DFT results

CdZnGeO4 (Pmc2_1); CHGNet 0.3.0 (machine-learned potential); lowest ω_opt(Γ) (< 0 if imaginary) 50.22 cm^-1
Ca2SbPSe6 (Fm-3m); PBEsol; density of states within about 0.2 eV of the Fermi energy 0.680 states/eV per atom
LuTa3O9 (P2_1/m), (100) in-plane biaxial strain of -0.75%; HSE06@PBE; computed direct band gap 5.489 eV
Ge2InGaS5 (P3m1); HSE06 (remark: doubtful: the step to a band edge, which was taken from another method's bands, may not hold here); computed E_g 0.33 eV
cubic perovskite potassium niobate, (001) in-plane biaxial strain of +2.25%; PET-OMAD-S (machine-learned potential); lowest ω_opt(Γ) (< 0 if imaginary) -280.2 cm^-1
skutterudite LaRu4P12, (001) in-plane biaxial strain of -1%; r2SCAN; density of states within about 0.4 eV of the Fermi energy 0.159 states/eV per atom
WTiCN (P-3m1), (0001) in-plane biaxial strain of +1.5%, no out-of-plane cell relaxation; SevenNet-l3i5 (machine-learned potential); energy relative to the unstrained structure 10.04 meV/atom; average in-plane stress (tensile positive) 9.992 GPa
dititanium carbide (Ti2C) (R-3m); PBEsol; cell volume per atom 12.8 Å³ per atom
AlNbAs2I2 (P2/m); PET-OMat-S (machine-learned potential) (remark: doubtful: it includes the strain energy of another functional's geometry); ΔE_f -0.16 eV per atom
HfTi2Nb2N5 (R3m), uniaxial strain ∥ [11-20]: -3%; r2SCAN; density of states within about 0.2 eV of the Fermi energy 0.371 states/eV per atom; energy relative to the unstrained structure 12.42 meV/atom; uniaxial normal stress (compression negative) -12.23 GPa
HfMoCN (R3m); PET-MAD-S 1.6 (machine-learned potential); ΔE_f -0.90 eV per atom
ordered Si1.5Ge1.5N4 (R3); MACE-MPA-0 (machine-learned potential); cell volume per atom 10.7 Å³ per atom
Y5InN6 (P2/m); PBE (remark: doubtful: it includes the strain energy of another functional's geometry); ΔE_f -1.38 eV per atom
Co4SiGe3 (R3); PET-OMat-S (machine-learned potential); arithmetic mean of the Voigt and Reuss shear moduli 79.77 GPa; VRH Young's modulus 205.8 GPa; elastic stiffness c11 277.7 GPa; elastic stiffness c12 112.8 GPa; elastic stiffness c13 97.94 GPa; elastic stiffness c33 294.7 GPa
barium titanate (BaTiO3) (Amm2), uniaxial strain ∥ [010]: +3%; rigid-ion Morse (force field) (remark: doubtful); lowest ω_opt(Γ) (< 0 if imaginary) 179.1 cm^-1
InGaSb2 (P3m1); PBEsol (remark: without LO-TO splitting); maximum zone-center phonon frequency (no LO-TO splitting) 205 cm^-1
ZrSnTe4 (P2/m), uniaxial strain ∥ [001]: +2%; PBE+D3(BJ); density of states within about 0.2 eV of the Fermi energy 0.469 states/eV per atom; energy relative to the unstrained structure 1.673 meV/atom; uniaxial normal stress (compression negative) 0.937 GPa
Ta3Sn (Pm-3n), +2.4% biaxial strain in the (001) plane, other dimensions held; PBE; computed E_g 0.00 eV; vs measured: unstrained Ta3Sn (A15, Pm-3n): band gap = 0 eV (a metal, no gap)
CoAl3 (P4/mmm); r2SCAN; cell volume per atom 13.8 Å³ per atom
HfZrS2Se2 (Pm), +2.4% uniaxial strain along [010], other dimensions held; WC; computed E_g 0.43 eV
NiSn (Pnma), -1.5% uniaxial strain along [001]; PBEsol; unit cell dimension a 5.924 Å; lattice constant b 3.815 Å; c 5.699 Å; calculated density 9.148 g/cm³; ⟨d_NN⟩ 2.529 Å; d_min(Sn–first shell) 2.529 Å
In3La (Pm-3m); PBE; density of states within about 0.2 eV of the Fermi energy 0.544 states/eV per atom; arithmetic mean of the Voigt and Reuss shear moduli 28.47 GPa; VRH Young's modulus 71.74 GPa; VRH Poisson's ratio 0.260; longitudinal sound velocity v_l (polycrystalline) 3.472 km/s; shear sound speed (polycrystalline) 1.978 km/s
ordered Cd0.25Zn0.75O (P-43m); TPSS; hole conductivity effective mass (directional harmonic mean) 0.217 m₀
InGaNSb (R3m); PET-OMat-S (machine-learned potential); arithmetic mean of the Voigt and Reuss shear moduli 21.12 GPa; VRH Young's modulus 56.68 GPa; elastic stiffness c11 89.08 GPa; elastic stiffness c12 49.56 GPa; elastic stiffness c13 37.45 GPa; elastic stiffness c33 110.4 GPa